DFT results

Cu2ZnIn2SeS4 [Cm, #8] by r2SCAN0 (remark: doubtful: it includes the strain energy of another functional's geometry) → E_mix (ref. Cu2ZnIn2Se5 and Cu2ZnIn2S5, both Cm) 6.113 meV per atom